Computed values

clean InP(001)-2×4 with mixed dimers, reaction As(CH3)3(g) → As(CH3)2* + CH3* (dissociative adsorption; As(CH3)2 goes to the P atom and CH3 to the In atom) at the two atoms of one dimer (bare In and bare P), 2.77 nm² cell; r²SCAN+rVV10 (remark: its k-points omit Γ, so the gap may be too wide); vacuum-aligned highest occupied eigenvalue of the initial slab: -4.67 eV; slab ε_LUMO referenced to the vacuum level (before reaction): -3.30 eV
Ge, substitutional Au dopant (Au_{Ge}), at the measured lattice, charge +1, atom: Ge with 1 Au at 2.41 Å and 3 Ge at 2.44 Å, 2.4 Å from the defect; HSE06 ΔSCF on r²SCAN geometries (remark: such values missed their lab check; the ground state's spin is unsure; one k-point can split like atoms by about 0.3 eV; less sure, as charge may have moved towards the hole); change in germanium 2p binding energy from its perfect-crystal value: -0.46 eV
amorphous oxide with a metal composition of In:Ga:Zn = 2:1:3, O atom (bonded to 2 In and 1 Ga; to 2 In, 1 Ga and 1 Zn without the defect; 3.03 Å from the defect) at interstitial H (charge -1; as H on metal; nearest metals Zn at 1.6 Å, Zn at 1.7 Å, Ga at 2.5 Å, Zn at 2.5 Å and Ga at 3.0 Å); LAK on r²SCAN geometries (remark: such values missed their lab check; a learned potential made the glass; usually not the lowest form at this charge; the sign means little, as η is near 1); ¹⁷O quadrupole coupling constant (C_Q): -3.98 MHz
PH3/β-Si3N4(10-10) adsorption system, bare surface, coverage 0.76 per nm², intact; r²SCAN+rVV10; shortest bond length between an P atom of the adsorbate and an Si atom of the surface: 2.34 angstrom; largest change in d(P–H) from the free to the adsorbed molecule: -0.014 angstrom
reaction Ru(C2H5)Cp(CO)2* + O* → Ru(C2H4)Cp(CO)2* + OH* on Ru(0001) precovered with 7.5 O per nm², 1.59 nm² cell; harmonic transition-state theory on r²SCAN+rVV10//rev-vdW-DF2 (remark: the same calculation in rev-vdW-DF2 missed its lab check on clean surfaces' barriers; an adsorbed state may be short-lived; may be too fast, as any rise to the separated fragments isn't counted); log₁₀(k_1/s⁻¹), forward step, per site with θ = 1 for each adsorbed reactant, T = 200 °C: -4.2; log₁₀(k_1/s⁻¹), forward step, per site with θ = 1 for each adsorbed reactant, T = 300 °C: -1.1; log₁₀(k_1/s⁻¹), forward step, per site with θ = 1 for each adsorbed reactant, T = 400 °C: 1.0
monoclinic O2Zr, Si-Nb pair (Si_{Zr}–Nb_{Zr}), charge +1; DFT (r2SCAN) (remark: such values missed their lab check); initial-state O 1s core-level shift ΔE_B with respect to the perfect crystal for the atom at 1.6 Å from the defect centre: 0.05 eV; initial-state O 1s core-level shift ΔE_B with respect to the perfect crystal for the atom at 1.7 Å from the defect centre: -0.22 eV; initial-state O 1s core-level shift ΔE_B with respect to the perfect crystal for the atom at 2.1 Å from the defect centre: 0.58 eV; initial-state O 1s core-level binding-energy shift relative to the perfect crystal (single atom 2.4 Å from the defect center, lower value of the 2 inequivalent sites at that distance): 0.32 eV; O 1s BE(defective) − BE(pristine), initial state only, single atom, higher-valued of 2 kinds of site at 2.4 Å from the defect centre: 0.70 eV; initial-state O 1s core-level shift ΔE_B with respect to the perfect crystal for the atom at 2.7 Å from the defect centre: 0.25 eV
the gas-phase oxidative addition WCp2 + CH3OH → WH(CH3O)Cp2; transition-state theory with Eckart tunneling on PW6B95-D3(BJ)//ωB97X-D3(BJ) (remark: the same calculation in ωB97M-V missed its lab check on rates; needs a change of spin, so may be far slower; another path, which needs no crossing of spins, may set the rate; may be far slower at low pressure; strong spin-orbit coupling is left out); log10 k (k in cm³ molecule⁻¹ s⁻¹, 100 °C, singlet path, high-pressure limit): -16.5; log10 k (k in cm³ molecule⁻¹ s⁻¹, 200 °C, singlet path, high-pressure limit): -16.2; log10 k (k in cm³ molecule⁻¹ s⁻¹, 300 °C, singlet path, high-pressure limit): -15.9; log10 k (k in cm³ molecule⁻¹ s⁻¹, 400 °C, singlet path, high-pressure limit): -15.6
bulk SnF4 [I4/mmm], etch reaction SnF4(s) + 3 Htfac(g) → SnF(tfac)3(g) + 3 HF(g) (tfac = trifluoroacetylacetonate); r²SCAN+rVV10; overall ΔE per removed atom: 1.68 eV